Calculated properties

[r²SCAN] olivine-type Al₂MgS₄: rms displacement of Mg along the a axis at 298 K = 0.094 angstrom, √⟨u_b²⟩ of Mg at 298 K = 0.104 angstrom, rms thermal displacement of Mg atoms parallel to c at 298 K = 0.099 angstrom, rms displacement of Al along the a axis at 298 K = 0.094 angstrom, √⟨u_b²⟩ of Al at 298 K = 0.087 angstrom, rms thermal displacement of Al atoms parallel to c at 298 K = 0.081 angstrom
[r²SCAN] M-fergusonite NbErO₄: rms displacement of Er along the a axis at 298 K = 0.065 angstrom, √⟨u_b²⟩ of Er at 298 K = 0.063 angstrom, rms thermal displacement of Er atoms parallel to c at 298 K = 0.066 angstrom, rms displacement of Nb along the a axis at 298 K = 0.061 angstrom, √⟨u_b²⟩ of Nb at 298 K = 0.067 angstrom, rms thermal displacement of Nb atoms parallel to c at 298 K = 0.058 angstrom
[r2SCAN+U] MnGa2TeO8 (space group Cmmm): rms displacement of Te along the a axis at 298 K = 0.046 angstrom, √⟨u_b²⟩ of Te at 298 K = 0.053 angstrom, rms thermal displacement of Te atoms parallel to c at 298 K = 0.043 angstrom, rms displacement of O along the a axis at 298 K = 0.070 angstrom, √⟨u_b²⟩ of O at 298 K = 0.076 angstrom, rms thermal displacement of O atoms parallel to c at 298 K = 0.059 angstrom
[r²SCAN] MnSr₃N₃ (space group Cmcm): rms displacement of Sr along the a axis at 298 K = 0.093 angstrom, √⟨u_b²⟩ of Sr at 298 K = 0.088 angstrom, rms thermal displacement of Sr atoms parallel to c at 298 K = 0.084 angstrom, rms displacement of Mn along the a axis at 298 K = 0.079 angstrom, √⟨u_b²⟩ of Mn at 298 K = 0.068 angstrom, rms thermal displacement of Mn atoms parallel to c at 298 K = 0.074 angstrom
[r²SCAN] CsZn₄B₃O₉ (space group P2/c): rms displacement of B along the a axis at 298 K = 0.098 angstrom, √⟨u_b²⟩ of B at 298 K = 0.085 angstrom, rms thermal displacement of B atoms parallel to c at 298 K = 0.093 angstrom, rms displacement of O along the a axis at 298 K = 0.125 angstrom, √⟨u_b²⟩ of O at 298 K = 0.100 angstrom, rms thermal displacement of O atoms parallel to c at 298 K = 0.113 angstrom
[r²SCAN] GaMnLa₃S₇ (space group P6₃): rms thermal displacement of S atoms parallel to c at 298 K = 0.098 angstrom, rms thermal displacement of S atoms normal to the c axis at 298 K = 0.093 angstrom
[r²SCAN] HgMg₂S₃ (space group Fdd2): rms displacement of S along the a axis at 298 K = 0.121 angstrom, √⟨u_b²⟩ of S at 298 K = 0.114 angstrom, rms thermal displacement of S atoms parallel to c at 298 K = 0.117 angstrom
[r2SCAN+rVV10] AuCsTe (space group Pmma): rms displacement of Cs along the a axis at 298 K = 0.175 angstrom, √⟨u_b²⟩ of Cs at 298 K = 0.162 angstrom, rms thermal displacement of Cs atoms parallel to c at 298 K = 0.190 angstrom, rms displacement of Au along the a axis at 298 K = 0.162 angstrom, √⟨u_b²⟩ of Au at 298 K = 0.170 angstrom, rms thermal displacement of Au atoms parallel to c at 298 K = 0.156 angstrom
[r²SCAN] UNa₂TeO₇ (space group Ama2): rms displacement of Na along the a axis at 298 K = 0.125 angstrom, √⟨u_b²⟩ of Na at 298 K = 0.136 angstrom, rms thermal displacement of Na atoms parallel to c at 298 K = 0.163 angstrom, rms displacement of U along the a axis at 298 K = 0.070 angstrom, √⟨u_b²⟩ of U at 298 K = 0.066 angstrom, rms thermal displacement of U atoms parallel to c at 298 K = 0.069 angstrom
[r2SCAN+rVV10] Ca₂KRbSb₂ (space group P4mm): rms thermal displacement of Sb atoms parallel to c at 298 K = 0.131 angstrom, rms thermal displacement of Sb atoms normal to the c axis at 298 K = 0.123 angstrom
[r2SCAN+U] SnCrO₄ (space group P2₁/c): rms displacement of Cr along the a axis at 298 K = 0.057 angstrom, √⟨u_b²⟩ of Cr at 298 K = 0.058 angstrom, rms thermal displacement of Cr atoms parallel to c at 298 K = 0.059 angstrom, rms displacement of Sn along the a axis at 298 K = 0.062 angstrom, √⟨u_b²⟩ of Sn at 298 K = 0.057 angstrom, rms thermal displacement of Sn atoms parallel to c at 298 K = 0.054 angstrom
[r2SCAN+rVV10] CuCsS₄ (space group P2₁2₁2₁): rms displacement of S along the a axis at 298 K = 0.112 angstrom, √⟨u_b²⟩ of S at 298 K = 0.134 angstrom, rms thermal displacement of S atoms parallel to c at 298 K = 0.149 angstrom
[r²SCAN] CrAlMgS₄ (space group Imma): rms displacement of Cr along the a axis at 298 K = 0.077 angstrom, √⟨u_b²⟩ of Cr at 298 K = 0.075 angstrom, rms thermal displacement of Cr atoms parallel to c at 298 K = 0.076 angstrom, rms displacement of S along the a axis at 298 K = 0.082 angstrom, √⟨u_b²⟩ of S at 298 K = 0.083 angstrom, rms thermal displacement of S atoms parallel to c at 298 K = 0.082 angstrom
[r2SCAN+U] Pt₃NiCaO₈ (space group R-3m): rms thermal displacement of Ca atoms parallel to c at 298 K = 0.098 angstrom, rms thermal displacement of Ca atoms normal to the c axis at 298 K = 0.099 angstrom, rms thermal displacement of Ni atoms parallel to c at 298 K = 0.112 angstrom, rms thermal displacement of Ni atoms normal to the c axis at 298 K = 0.063 angstrom, rms thermal displacement of Pt atoms parallel to c at 298 K = 0.101 angstrom, rms thermal displacement of Pt atoms normal to the c axis at 298 K = 0.051 angstrom
[r2SCAN+rVV10] In₄Se₃S₂ (space group C2/m): rms displacement of S along the a axis at 298 K = 0.110 angstrom, √⟨u_b²⟩ of S at 298 K = 0.104 angstrom, rms thermal displacement of S atoms parallel to c at 298 K = 0.109 angstrom
[r2SCAN+rVV10] Cs2MgCl4 (space group Pnma): rms displacement of Cl along the a axis at 298 K = 0.184 angstrom, √⟨u_b²⟩ of Cl at 298 K = 0.220 angstrom, rms thermal displacement of Cl atoms parallel to c at 298 K = 0.230 angstrom
[r2SCAN+U] Ba3MgMo2O9 (space group C2): rms displacement of Mo along the a axis at 298 K = 0.056 angstrom, √⟨u_b²⟩ of Mo at 298 K = 0.055 angstrom, rms thermal displacement of Mo atoms parallel to c at 298 K = 0.055 angstrom, rms displacement of O along the a axis at 298 K = 0.083 angstrom, √⟨u_b²⟩ of O at 298 K = 0.083 angstrom, rms thermal displacement of O atoms parallel to c at 298 K = 0.082 angstrom
[r²SCAN] TiCrNiS₄ (space group Imma): rms displacement of Ni along the a axis at 298 K = 0.078 angstrom, √⟨u_b²⟩ of Ni at 298 K = 0.084 angstrom, rms thermal displacement of Ni atoms parallel to c at 298 K = 0.095 angstrom, rms displacement of Cr along the a axis at 298 K = 0.077 angstrom, √⟨u_b²⟩ of Cr at 298 K = 0.072 angstrom, rms thermal displacement of Cr atoms parallel to c at 298 K = 0.083 angstrom
[r²SCAN] Nb2FePtSn2 (space group I-42d): rms thermal displacement of Nb atoms parallel to c at 298 K = 0.062 angstrom, rms thermal displacement of Nb atoms normal to the c axis at 298 K = 0.062 angstrom, rms thermal displacement of Fe atoms parallel to c at 298 K = 0.063 angstrom, rms thermal displacement of Fe atoms normal to the c axis at 298 K = 0.064 angstrom, rms thermal displacement of Pt atoms parallel to c at 298 K = 0.060 angstrom, rms thermal displacement of Pt atoms normal to the c axis at 298 K = 0.060 angstrom
[r2SCAN+rVV10] CsCuS (space group Cmcm): rms displacement of Cs along the a axis at 298 K = 0.164 angstrom, √⟨u_b²⟩ of Cs at 298 K = 0.171 angstrom, rms thermal displacement of Cs atoms parallel to c at 298 K = 0.180 angstrom, rms displacement of Cu along the a axis at 298 K = 0.174 angstrom, √⟨u_b²⟩ of Cu at 298 K = 0.154 angstrom, rms thermal displacement of Cu atoms parallel to c at 298 K = 0.128 angstrom
[r²SCAN] RuNiSe₄ (space group P2₁/c): rms displacement of Ni along the a axis at 298 K = 0.080 angstrom, √⟨u_b²⟩ of Ni at 298 K = 0.079 angstrom, rms thermal displacement of Ni atoms parallel to c at 298 K = 0.080 angstrom, rms displacement of Ru along the a axis at 298 K = 0.058 angstrom, √⟨u_b²⟩ of Ru at 298 K = 0.056 angstrom, rms thermal displacement of Ru atoms parallel to c at 298 K = 0.056 angstrom
[r2SCAN+rVV10] USb₂O₆ (space group C2/m): rms displacement of O along the a axis at 298 K = 0.110 angstrom, √⟨u_b²⟩ of O at 298 K = 0.093 angstrom, rms thermal displacement of O atoms parallel to c at 298 K = 0.122 angstrom
[r2SCAN+rVV10] NbCu₂AgSe₄ (space group P-42m): rms thermal displacement of Se atoms parallel to c at 298 K = 0.117 angstrom, rms thermal displacement of Se atoms normal to the c axis at 298 K = 0.110 angstrom
[r²SCAN] Eu₂H₃Br (space group P-3m1): rms thermal displacement of Eu atoms parallel to c at 298 K = 0.097 angstrom, rms thermal displacement of Eu atoms normal to the c axis at 298 K = 0.100 angstrom, rms thermal displacement of H atoms parallel to c at 298 K = 0.177 angstrom, rms thermal displacement of H atoms normal to the c axis at 298 K = 0.165 angstrom, rms thermal displacement of Br atoms parallel to c at 298 K = 0.102 angstrom, rms thermal displacement of Br atoms normal to the c axis at 298 K = 0.118 angstrom
[r²SCAN] MgGeB₂O₆ (space group C2/c): rms displacement of Mg along the a axis at 298 K = 0.069 angstrom, √⟨u_b²⟩ of Mg at 298 K = 0.062 angstrom, rms thermal displacement of Mg atoms parallel to c at 298 K = 0.058 angstrom, rms displacement of Ge along the a axis at 298 K = 0.062 angstrom, √⟨u_b²⟩ of Ge at 298 K = 0.057 angstrom, rms thermal displacement of Ge atoms parallel to c at 298 K = 0.054 angstrom
[r²SCAN] IrBiY₂O₈ (space group Cmmm): rms displacement of Ir along the a axis at 298 K = 0.057 angstrom, √⟨u_b²⟩ of Ir at 298 K = 0.056 angstrom, rms thermal displacement of Ir atoms parallel to c at 298 K = 0.049 angstrom, rms displacement of O along the a axis at 298 K = 0.089 angstrom, √⟨u_b²⟩ of O at 298 K = 0.100 angstrom, rms thermal displacement of O atoms parallel to c at 298 K = 0.077 angstrom
[r2SCAN+rVV10] ZnCa₂SbAs (space group P2₁/m): rms displacement of Sb along the a axis at 298 K = 0.120 angstrom, √⟨u_b²⟩ of Sb at 298 K = 0.093 angstrom, rms thermal displacement of Sb atoms parallel to c at 298 K = 0.129 angstrom, rms displacement of As along the a axis at 298 K = 0.111 angstrom, √⟨u_b²⟩ of As at 298 K = 0.099 angstrom, rms thermal displacement of As atoms parallel to c at 298 K = 0.120 angstrom
[r2SCAN+rVV10] Cd2ZnTe2Se (space group Cmc21): rms displacement of Cd along the a axis at 298 K = 0.143 angstrom, √⟨u_b²⟩ of Cd at 298 K = 0.147 angstrom, rms thermal displacement of Cd atoms parallel to c at 298 K = 0.150 angstrom, rms displacement of Zn along the a axis at 298 K = 0.135 angstrom, √⟨u_b²⟩ of Zn at 298 K = 0.130 angstrom, rms thermal displacement of Zn atoms parallel to c at 298 K = 0.131 angstrom
[r2SCAN+rVV10] ZrSe3 (space group P21/m): rms displacement of Zr along the a axis at 298 K = 0.092 angstrom, √⟨u_b²⟩ of Zr at 298 K = 0.072 angstrom, rms thermal displacement of Zr atoms parallel to c at 298 K = 0.090 angstrom, rms displacement of Se along the a axis at 298 K = 0.097 angstrom, √⟨u_b²⟩ of Se at 298 K = 0.102 angstrom, rms thermal displacement of Se atoms parallel to c at 298 K = 0.110 angstrom
[r²SCAN] LiBeP (space group P4/nmm): rms thermal displacement of Li atoms parallel to c at 298 K = 0.118 angstrom, rms thermal displacement of Li atoms normal to the c axis at 298 K = 0.144 angstrom, rms thermal displacement of Be atoms parallel to c at 298 K = 0.095 angstrom, rms thermal displacement of Be atoms normal to the c axis at 298 K = 0.091 angstrom, rms thermal displacement of P atoms parallel to c at 298 K = 0.078 angstrom, rms thermal displacement of P atoms normal to the c axis at 298 K = 0.078 angstrom
[r2SCAN+rVV10] Au₂Ba₄AsP (space group P2/m): rms displacement of Ba along the a axis at 298 K = 0.126 angstrom, √⟨u_b²⟩ of Ba at 298 K = 0.118 angstrom, rms thermal displacement of Ba atoms parallel to c at 298 K = 0.122 angstrom, rms displacement of Au along the a axis at 298 K = 0.148 angstrom, √⟨u_b²⟩ of Au at 298 K = 0.152 angstrom, rms thermal displacement of Au atoms parallel to c at 298 K = 0.157 angstrom
[r2SCAN+rVV10] MgZnSe2 (space group Pmc21): rms displacement of Mg along the a axis at 298 K = 0.123 angstrom, √⟨u_b²⟩ of Mg at 298 K = 0.123 angstrom, rms thermal displacement of Mg atoms parallel to c at 298 K = 0.126 angstrom, rms displacement of Zn along the a axis at 298 K = 0.124 angstrom, √⟨u_b²⟩ of Zn at 298 K = 0.126 angstrom, rms thermal displacement of Zn atoms parallel to c at 298 K = 0.122 angstrom